Relaxed structures from a DFT study of Sb on Ge's site in Ge4Se3S (P-1)

They can include metastable forms and reference structures, such as a clean host or a free molecule. Learned potentials proposed many of the starting structures, and made any amorphous part.

A periodic cell (Ge71S18SbSe54, charge -1), relaxed in r2SCAN+rVV10:
144
Lattice="7.2487 8.5952 -10.8559 7.1351 8.7137 10.8612 10.3895 -8.62 10.8881" pbc="T T T"
S 5.55 6.352 -7.104
Se 7.839 9.266 -7.017
Ge 7.938 6.713 -6.778
Ge 10.355 9.702 -6.703
Ge 10.065 7.579 -4.086
Ge 7.449 4.758 -4.034
Se 4.286 4.928 -3.867
Se 10.05 5.036 -3.869
S 7.018 7.307 -3.882
S 12.49 7.943 -3.796
Se 4.734 2.065 -1.593
Se 10.589 2.149 -1.612
Se 13.002 5.046 -1.615
Se 9.649 7.868 -1.584
Se 11.884 10.823 -1.629
Se 7.177 4.886 -1.488
Ge 7.111 7.447 -1.524
Ge 11.733 13.355 -1.451
Ge 2.208 1.772 -1.43
Ge 8.037 1.796 -1.443
Ge 13.949 1.813 -1.435
Ge 4.62 4.614 -1.399
Ge 10.468 4.694 -1.39
Ge 12.906 7.587 -1.44
Ge 9.387 10.402 -1.374
Ge 15.673 12.538 1.349
Ge 6.067 1.034 1.361
Ge 11.945 1.02 1.356
Ge 17.86 1.007 1.368
Ge 14.374 3.918 1.398
Ge 10.874 6.788 1.374
Ge 16.764 6.787 1.366
Ge 13.307 9.658 1.442
Ge 8.496 3.87 1.458
Se 15.335 0.632 1.597
Se 17.745 3.537 1.634
Se 8.363 6.416 1.646
Se 14.24 6.447 1.623
Se 13.165 12.192 1.648
Se 15.595 15.084 1.609
Se 3.569 0.644 1.657
Se 9.454 0.631 1.672
Se 5.969 3.56 1.704
Se 11.848 3.558 1.652
Se 10.78 9.326 1.675
Se 16.669 9.322 1.667
S 4.165 -2.262 3.8
S 10.081 -2.279 3.832
S 3.038 3.529 3.807
S 8.954 3.515 3.827
S 14.804 3.553 3.753
S 7.868 9.286 3.82
S 13.745 9.284 3.805
Se 16.08 12.217 3.838
Se 6.489 0.669 3.865
Se 12.388 0.664 3.858
Se 11.288 6.446 3.873
Se 5.385 6.456 3.853
Se 17.153 6.457 3.857
Se 10.196 12.218 3.852
Ge 14.874 1.132 4.023
Ge 11.342 3.892 4.143
Ge 17.191 3.901 4.135
Ge 7.911 6.854 4.136
Ge 13.819 6.862 4.122
Ge 6.538 -1.882 4.17
Ge 12.472 -1.912 4.174
Ge 9.004 1.09 4.151
Ge 5.416 3.905 4.181
Ge 10.255 9.663 4.164
Ge 16.125 9.675 4.16
Ge 12.725 12.637 4.166
Ge 12.224 -4.063 6.749
Ge 8.715 -1.052 6.733
Ge 15.101 -0.709 6.67
Ge 10.992 1.729 6.739
Ge 5.114 1.758 6.746
Sb 16.421 1.854 6.746
Ge 7.582 4.724 6.739
Ge 6.21 -3.99 6.76
Ge 19.279 4.656 6.764
Ge 13.423 4.84 6.805
Ge 9.924 7.524 6.767
Ge 21.636 7.521 6.76
Ge 12.456 10.498 6.776
Ge 18.239 10.524 6.776
Ge 15.696 7.65 6.866
Se 8.746 -3.6 7.007
S 11.109 -0.675 7.037
Se 19.271 2.112 7.036
Se 7.641 2.177 7.028
Se 6.538 7.944 7.001
Se 18.26 7.974 7.039
Se 13.518 2.275 7.111
S 9.962 5.093 7.086
S 21.678 5.091 7.084
S 15.79 5.196 7.121
Se 12.437 7.905 7.054
S 14.812 10.731 7.093
S 20.645 10.888 7.075
Se 14.182 -0.668 9.132
Se 9.237 -6.472 9.223
Se 11.696 -3.581 9.23
Se 8.215 -0.721 9.22
Se 10.56 2.19 9.237
Se 7.018 5.067 9.213
Se 18.772 5.078 9.241
Se 21.214 7.978 9.243
Se 16.362 2.286 9.35
Se 12.902 5.07 9.29
Se 9.46 7.942 9.252
Ge 11.654 -1.042 9.381
Se 15.344 7.946 9.367
Ge 9.18 -3.924 9.501
Ge 8.071 1.801 9.528
Ge 10.377 4.728 9.452
Ge 16.238 4.84 9.483
Ge 6.945 7.604 9.494
Ge 18.704 7.623 9.514
Ge 13.887 1.8 9.644
Ge 12.821 7.608 9.566
Ge 15.39 -1.833 12.225
Ge 20.189 3.929 12.24
Ge 13.023 -4.741 12.311
Ge 11.95 1.038 12.319
Ge 17.841 1.015 12.34
Ge 14.314 3.959 12.256
Ge 10.875 6.826 12.295
Ge 16.753 6.804 12.334
Ge 22.626 6.78 12.293
Se 12.881 -2.195 12.488
Se 15.304 0.71 12.537
Se 11.808 3.578 12.513
Se 17.683 3.558 12.518
Se 20.104 6.468 12.534
Se 14.225 6.492 12.556
S 12.382 0.676 14.687
Se 14.72 3.605 14.743
Ge 12.43 -1.752 14.983
Ge 14.764 1.05 15.021
Ge 11.345 4.025 14.997
Ge 17.257 4.003 15.016
Ge 16.929 1.883 17.612
S 19.303 2.204 17.956

A periodic cell (Ge71S18SbSe54, charge -1), relaxed in r2SCAN+rVV10:
144
Lattice="7.2487 8.5952 -10.8559 7.1351 8.7137 10.8612 10.3895 -8.62 10.8881" pbc="T T T"
S 5.505 6.428 -7.07
Se 7.848 9.305 -7.054
Ge 7.913 6.757 -6.781
Ge 10.365 9.741 -6.704
Ge 7.533 4.602 -4.071
Ge 13.401 4.651 -4.094
Ge 9.871 7.671 -4.07
Ge 12.264 10.412 -4.059
Se 10.047 5.069 -3.865
S 7.13 7.567 -3.893
Se 9.1 10.762 -3.868
S 12.434 8.019 -3.771
Se 4.683 2.231 -1.642
Se 10.575 2.169 -1.622
Se 7.169 4.951 -1.56
Se 12.965 5.103 -1.614
Se 11.965 10.866 -1.554
Ge 7.083 7.514 -1.531
Se 9.612 7.93 -1.532
Ge 8.058 1.798 -1.426
Ge 13.914 1.846 -1.434
Ge 2.169 1.904 -1.443
Ge 10.454 4.723 -1.381
Ge 4.624 4.763 -1.375
Ge 12.795 7.67 -1.442
Ge 9.424 10.496 -1.402
Ge 11.788 13.407 -1.416
Ge 17.857 1.045 1.338
Ge 11.903 1.062 1.341
Ge 6.059 1.069 1.355
Ge 8.485 3.927 1.445
Ge 14.352 3.938 1.418
Ge 10.845 6.846 1.368
Ge 16.732 6.807 1.389
Ge 15.637 12.579 1.353
Ge 13.275 9.701 1.454
Se 3.553 0.697 1.641
Se 9.407 0.685 1.644
Se 15.319 0.673 1.563
Se 11.828 3.599 1.643
Se 8.331 6.471 1.646
Se 15.567 15.119 1.596
Se 5.961 3.602 1.658
Se 17.738 3.566 1.662
Se 14.213 6.467 1.666
Se 16.637 9.338 1.68
Se 10.753 9.38 1.672
Se 13.128 12.242 1.67
S 4.123 -2.205 3.799
S 10.007 -2.213 3.818
Se 12.325 0.72 3.849
S 14.8 3.536 3.787
S 3.044 3.574 3.8
S 8.923 3.565 3.819
S 13.716 9.335 3.829
S 7.836 9.351 3.804
Se 6.457 0.727 3.858
Se 17.145 6.444 3.889
Se 5.374 6.503 3.861
Se 11.249 6.499 3.879
Se 16.05 12.249 3.859
Ge 14.827 1.144 3.976
Ge 8.972 1.14 4.143
Ge 11.311 3.943 4.14
Ge 7.898 6.926 4.139
Ge 6.504 -1.824 4.152
Ge 12.403 -1.843 4.155
Ge 5.43 3.944 4.151
Ge 17.212 3.881 4.171
Ge 13.774 6.915 4.16
Ge 19.671 6.878 4.166
Ge 10.217 9.737 4.154
Ge 16.104 9.703 4.163
Ge 12.678 12.723 4.173
Ge 18.568 12.687 4.157
Sb 16.209 1.064 6.67
Ge 19.4 4.612 6.734
Ge 9.9 7.601 6.747
Ge 12.377 10.569 6.742
Ge 12.113 -3.911 6.769
Ge 8.53 -0.952 6.799
Ge 14.069 -0.761 6.804
Ge 10.818 1.859 6.807
Ge 7.573 4.779 6.753
Ge 13.413 4.824 6.766
Ge 15.782 7.538 6.752
Ge 18.226 10.523 6.752
Se 8.674 -3.517 7.027
Se 14.603 -3.39 7.041
Se 7.624 2.248 7.033
S 15.816 5.1 7.046
Se 12.421 8.018 7.032
Se 18.304 7.964 7.015
S 10.915 -0.559 7.099
Se 13.36 2.285 7.105
S 21.776 5.137 7.1
S 9.966 5.176 7.084
S 14.761 10.855 7.075
S 20.613 10.928 7.069
Se 9.196 -6.408 9.226
Se 16.34 2.116 9.216
Se 18.802 5.055 9.214
Se 7.065 5.155 9.242
Se 21.213 8.011 9.241
Se 9.466 8.07 9.233
Se 11.597 -3.481 9.251
Se 8.095 -0.624 9.292
Se 13.858 -0.579 9.291
Se 10.509 2.288 9.296
Se 12.906 5.159 9.257
Se 15.363 7.953 9.251
Ge 16.283 4.686 9.388
Ge 9.092 -3.875 9.515
Ge 11.338 -0.944 9.479
Ge 7.981 1.911 9.533
Ge 10.377 4.837 9.459
Ge 18.704 7.593 9.512
Ge 6.958 7.689 9.505
Ge 12.845 7.679 9.539
Ge 13.832 1.931 9.64
Ge 15.363 -1.783 12.242
Ge 14.269 3.998 12.239
Ge 20.152 3.985 12.228
Ge 13.011 -4.688 12.311
Ge 11.911 1.081 12.333
Ge 17.799 1.076 12.307
Ge 16.713 6.848 12.312
Ge 22.602 6.815 12.306
Ge 10.85 6.868 12.29
Se 12.85 -2.147 12.52
Se 15.267 0.755 12.524
Se 11.759 3.625 12.522
Se 17.637 3.618 12.501
Se 14.185 6.535 12.521
Se 20.076 6.521 12.505
S 12.356 0.72 14.696
Se 14.682 3.659 14.739
Se 20.545 3.673 14.748
Ge 14.744 1.104 15.013
Ge 17.21 4.077 15.001
Ge 14.419 -1.051 17.615
Ge 16.881 1.968 17.605
Se 16.944 -0.591 17.889
S 19.265 2.361 17.944

A periodic cell (Ge31S8SbSe24, charge -1), relaxed in r2SCAN+rVV10:
64
Lattice="-11.7588 0.0165 -0.0215 3.5389 -2.9523 -10.8487 -3.7098 -11.5476 0.0072" pbc="T T T"
Ge -11.771 -13.347 -9.587
Ge -5.897 -13.347 -9.563
Ge -6.976 -7.62 -9.575
Ge -9.365 -10.509 -9.472
Ge -3.459 -10.477 -9.469
Ge -1.074 -7.59 -9.52
Ge -4.5 -4.73 -9.463
Ge 1.362 -4.747 -9.473
Se -2.509 -13.752 -9.277
Se -9.478 -7.975 -9.252
Se -3.589 -7.946 -9.253
Se -7.02 -5.08 -9.281
Se -1.155 -5.059 -9.253
Se -8.389 -13.748 -9.231
Se -0.108 -10.869 -9.231
Se -5.984 -10.833 -9.221
S -8.895 -10.855 -7.079
S -3.024 -10.825 -7.09
Se -6.554 -7.927 -7.06
S -9.93 -5.07 -7.116
S -4.041 -5.082 -7.088
Se -7.645 -2.158 -7.056
Se -1.748 -2.146 -7.056
Se -0.707 -7.87 -7.008
Ge -2.97 -13.223 -6.803
Ge -7.539 -4.701 -6.777
Ge -8.834 -13.255 -6.716
Ge -6.515 -10.457 -6.72
Ge -9.939 -7.483 -6.728
Ge -4.027 -7.498 -6.742
Ge -1.651 -4.708 -6.742
Ge -0.644 -10.481 -6.624
Sb -12.958 -12.623 -4.316
Ge -4.418 -9.651 -4.152
Ge -11.007 -3.934 -4.216
Ge -5.422 -3.922 -4.166
Ge -3.138 -1.135 -4.179
Ge -10.226 -9.749 -4.139
Ge -8.035 -6.763 -4.109
Ge -2.061 -6.838 -4.143
Se -10.276 -12.293 -3.861
Se -11.307 -6.507 -3.852
Se -5.462 -6.438 -3.866
S -8.633 -4.202 -3.912
S -3.01 -3.539 -3.858
Se -4.334 -12.19 -3.837
S -7.886 -9.44 -3.81
S -2.043 -9.224 -3.787
Se -4.937 -9.314 -1.675
Se -2.508 -6.366 -1.65
Se -5.899 -3.608 -1.664
Se -11.736 -3.503 -1.744
Se -3.575 -0.731 -1.672
Se -9.524 -0.497 -1.713
Se -10.815 -9.347 -1.647
Ge -8.434 -4.045 -1.558
Ge -7.47 -9.717 -1.493
Se -8.323 -6.603 -1.549
Ge -2.526 -3.835 -1.496
Ge -13.354 -9.528 -1.435
Ge -5.007 -6.779 -1.351
Ge -6.066 -1.095 -1.361
Ge -10.858 -6.842 -1.335
Ge -0.206 -1.021 -1.332

A periodic cell (Ge31S8SbSe24, charge +1), relaxed in HSE06:
64
Lattice="-11.7588 0.0165 -0.0215 3.5389 -2.9523 -10.8487 -3.7098 -11.5476 0.0072" pbc="T T T"
Ge -11.769 -13.403 -9.524
Ge -5.893 -13.408 -9.534
Ge -3.464 -10.557 -9.465
Ge -1.094 -7.656 -9.533
Ge -6.964 -7.644 -9.527
Ge -9.317 -10.558 -9.448
Ge -4.514 -4.8 -9.424
Ge 1.356 -4.815 -9.436
Se -8.381 -13.814 -9.224
Se -2.506 -13.819 -9.237
Se -5.979 -10.887 -9.228
Se -0.089 -10.896 -9.225
Se -9.459 -8.031 -9.235
Se -3.589 -8.031 -9.229
Se -7.035 -5.114 -9.232
Se -1.163 -5.127 -9.231
S -8.872 -10.908 -7.081
S -3 -10.92 -7.1
S -9.955 -5.136 -7.092
S -4.071 -5.143 -7.066
Se -6.542 -7.983 -7.027
Se -0.664 -7.998 -7.028
Se -7.625 -2.211 -7.014
Se -1.745 -2.222 -7.036
Ge -2.958 -13.328 -6.788
Ge -0.623 -10.52 -6.771
Ge -7.574 -4.764 -6.754
Ge -8.808 -13.31 -6.742
Ge -6.49 -10.523 -6.738
Ge -4.024 -7.557 -6.731
Ge -9.901 -7.544 -6.749
Ge -1.691 -4.769 -6.743
Ge -7.892 -6.92 -4.161
Sb -8.975 -1.151 -4.194
Ge -3.082 -1.199 -4.168
Ge -10.224 -9.662 -4.134
Ge -4.363 -9.731 -4.114
Ge -2.037 -6.952 -4.127
Ge -5.427 -3.971 -4.149
Ge 0.363 -3.986 -4.124
Se -4.278 -12.277 -3.807
Se -10.122 -12.234 -3.822
S -1.98 -9.367 -3.764
S -7.856 -9.321 -3.794
Se -11.284 -6.488 -3.845
Se -5.381 -6.5 -3.839
S -8.97 -3.612 -3.798
S -3.051 -3.594 -3.786
Se -8.355 -6.433 -1.66
Se -11.855 -3.589 -1.651
Se -5.96 -3.595 -1.653
Se -3.553 -0.678 -1.672
Se -4.889 -9.373 -1.632
Se -10.763 -9.34 -1.644
Se -2.476 -6.464 -1.636
Se -9.437 -0.651 -1.622
Ge -7.409 -9.693 -1.423
Ge -13.279 -9.633 -1.417
Ge -8.468 -3.925 -1.376
Ge -2.615 -3.936 -1.405
Ge -10.85 -6.812 -1.334
Ge -4.971 -6.843 -1.33
Ge -6.023 -1.083 -1.285
Ge -0.203 -1.087 -1.309

A periodic cell (Ge31S8SbSe24, charge -1), relaxed in HSE06:
64
Lattice="-11.7588 0.0165 -0.0215 3.5389 -2.9523 -10.8487 -3.7098 -11.5476 0.0072" pbc="T T T"
Ge -5.911 -13.406 -9.556
Ge -6.951 -7.685 -9.557
Ge -11.766 -13.389 -9.516
Ge -3.467 -10.524 -9.48
Ge -1.045 -7.65 -9.511
Ge -9.347 -10.56 -9.441
Ge -4.474 -4.792 -9.43
Ge 1.383 -4.804 -9.427
Se -6.997 -5.14 -9.262
Se -8.391 -13.815 -9.193
Se -2.507 -13.802 -9.235
Se -5.989 -10.89 -9.21
Se -0.102 -10.903 -9.171
Se -9.448 -8.03 -9.224
Se -3.562 -7.997 -9.242
Se -1.127 -5.121 -9.217
S -8.886 -10.919 -7.068
S -3.053 -10.854 -7.107
Se -6.524 -7.99 -7.054
S -4.027 -5.157 -7.067
S -9.9 -5.146 -7.091
Se -1.758 -2.2 -7.051
Se -0.682 -7.938 -7.003
Se -7.649 -2.222 -7.023
Ge -3.001 -13.237 -6.808
Ge -7.516 -4.766 -6.782
Ge -8.848 -13.31 -6.688
Ge -6.501 -10.52 -6.715
Ge -4.002 -7.565 -6.728
Ge -9.906 -7.55 -6.695
Ge -1.645 -4.766 -6.722
Ge -0.666 -10.497 -6.645
Sb -13.151 -12.65 -4.176
Ge -10.809 -3.693 -4.187
Ge -10.267 -9.828 -4.097
Ge -4.418 -9.661 -4.087
Ge -1.966 -6.894 -4.11
Ge -8.049 -6.772 -4.078
Ge -5.422 -3.963 -4.12
Ge -3.156 -1.187 -4.125
Se -11.246 -6.561 -3.859
Se -5.453 -6.486 -3.866
S -8.496 -4.237 -3.878
Se -10.355 -12.387 -3.834
Se -4.333 -12.198 -3.762
S -7.917 -9.517 -3.811
S -2.039 -9.292 -3.758
S -3.004 -3.58 -3.833
Se -11.692 -3.529 -1.75
Se -10.821 -9.437 -1.611
Se -4.963 -9.344 -1.63
Se -2.487 -6.42 -1.633
Se -5.837 -3.683 -1.616
Se -3.582 -0.782 -1.64
Se -9.539 -0.563 -1.591
Ge -7.507 -9.76 -1.508
Se -8.313 -6.669 -1.531
Ge -8.364 -4.118 -1.52
Ge -2.486 -3.888 -1.496
Ge -13.355 -9.58 -1.417
Ge -10.866 -6.908 -1.394
Ge -5.01 -6.8 -1.38
Ge -6.078 -1.159 -1.377
Ge -0.226 -1.079 -1.246

A periodic cell (Ge31S8SbSe24, charge +1), relaxed in DD-RSH-CAM:
64
Lattice="-11.7588 0.0165 -0.0215 3.5389 -2.9523 -10.8487 -3.7098 -11.5476 0.0072" pbc="T T T"
Ge -11.768 -13.405 -9.536
Ge -5.893 -13.41 -9.545
Ge -9.313 -10.561 -9.451
Ge -3.461 -10.56 -9.469
Ge -1.094 -7.658 -9.544
Ge -6.964 -7.646 -9.537
Ge -4.511 -4.803 -9.427
Ge 1.359 -4.819 -9.44
Se -8.383 -13.814 -9.223
Se -2.508 -13.82 -9.238
Se -5.979 -10.887 -9.229
Se -0.089 -10.896 -9.227
Se -9.461 -8.03 -9.234
Se -3.592 -8.03 -9.228
Se -7.036 -5.114 -9.233
Se -1.164 -5.128 -9.231
S -8.874 -10.907 -7.077
S -3.002 -10.919 -7.096
S -9.956 -5.135 -7.087
S -4.072 -5.142 -7.061
Se -6.546 -7.98 -7.027
Se -0.667 -7.993 -7.027
Se -7.628 -2.208 -7.015
Se -1.751 -2.22 -7.035
Ge -2.961 -13.327 -6.781
Ge -0.624 -10.517 -6.766
Ge -8.809 -13.309 -6.731
Ge -6.491 -10.522 -6.73
Ge -4.024 -7.557 -6.72
Ge -9.9 -7.543 -6.738
Ge -7.575 -4.764 -6.745
Ge -1.691 -4.769 -6.734
Ge -7.892 -6.921 -4.172
Ge -5.427 -3.971 -4.157
Sb -8.977 -1.151 -4.207
Ge -3.082 -1.2 -4.179
Ge -10.223 -9.663 -4.142
Ge -4.363 -9.732 -4.122
Ge -2.037 -6.952 -4.138
Ge 0.363 -3.987 -4.132
Se -4.273 -12.28 -3.808
Se -10.116 -12.236 -3.821
S -1.979 -9.367 -3.769
S -7.855 -9.322 -3.799
Se -11.28 -6.492 -3.845
Se -5.377 -6.504 -3.839
S -8.971 -3.617 -3.801
S -3.05 -3.595 -3.79
Se -8.353 -6.434 -1.661
Se -11.854 -3.588 -1.65
Se -5.96 -3.595 -1.653
Se -3.55 -0.678 -1.672
Se -4.889 -9.372 -1.631
Se -10.763 -9.34 -1.643
Se -2.473 -6.465 -1.636
Se -9.434 -0.651 -1.619
Ge -7.412 -9.691 -1.42
Ge -13.282 -9.632 -1.414
Ge -8.471 -3.923 -1.371
Ge -2.618 -3.933 -1.402
Ge -10.85 -6.81 -1.324
Ge -4.971 -6.84 -1.32
Ge -6.023 -1.081 -1.274
Ge -0.202 -1.084 -1.299

A periodic cell (Ge31S8SbSe24, charge -1), relaxed in DD-RSH-CAM:
64
Lattice="-11.7588 0.0165 -0.0215 3.5389 -2.9523 -10.8487 -3.7098 -11.5476 0.0072" pbc="T T T"
Ge -5.912 -13.407 -9.567
Ge -6.952 -7.687 -9.569
Ge -11.767 -13.39 -9.526
Ge -3.465 -10.521 -9.485
Ge -1.045 -7.651 -9.52
Ge -9.345 -10.564 -9.444
Ge -4.469 -4.794 -9.432
Ge 1.386 -4.809 -9.431
Se -6.997 -5.139 -9.264
Se -8.394 -13.815 -9.19
Se -2.511 -13.803 -9.235
Se -5.99 -10.889 -9.21
Se -0.104 -10.902 -9.171
Se -9.45 -8.032 -9.224
Se -3.565 -7.991 -9.244
Se -1.128 -5.12 -9.218
S -8.886 -10.917 -7.062
S -3.055 -10.85 -7.105
Se -6.527 -7.987 -7.056
S -4.026 -5.154 -7.062
S -9.9 -5.146 -7.086
Se -0.688 -7.933 -7.001
Se -7.652 -2.221 -7.023
Se -1.761 -2.197 -7.05
Ge -3.003 -13.232 -6.802
Ge -7.515 -4.767 -6.774
Ge -8.849 -13.307 -6.675
Ge -6.501 -10.518 -6.705
Ge -4.002 -7.563 -6.718
Ge -9.906 -7.549 -6.683
Ge -1.643 -4.767 -6.712
Ge -0.666 -10.495 -6.633
Sb -13.148 -12.658 -4.186
Ge -10.824 -3.709 -4.194
Ge -10.264 -9.824 -4.106
Ge -4.419 -9.662 -4.097
Ge -1.967 -6.897 -4.121
Ge -8.051 -6.769 -4.088
Ge -5.424 -3.964 -4.131
Ge -3.155 -1.187 -4.137
Se -11.241 -6.564 -3.858
Se -5.451 -6.491 -3.866
S -8.5 -4.23 -3.882
Se -10.348 -12.385 -3.834
Se -4.327 -12.203 -3.761
S -7.913 -9.509 -3.817
S -2.038 -9.297 -3.764
S -3.005 -3.582 -3.839
Se -11.696 -3.532 -1.749
Se -10.818 -9.438 -1.61
Se -4.961 -9.347 -1.629
Se -2.485 -6.422 -1.633
Se -5.837 -3.684 -1.617
Se -3.575 -0.78 -1.641
Se -9.53 -0.568 -1.589
Ge -7.508 -9.757 -1.508
Se -8.308 -6.67 -1.532
Ge -8.368 -4.117 -1.516
Ge -2.493 -3.886 -1.493
Ge -13.357 -9.582 -1.414
Ge -10.863 -6.906 -1.381
Ge -5.009 -6.801 -1.37
Ge -6.074 -1.156 -1.367
Ge -0.221 -1.079 -1.233
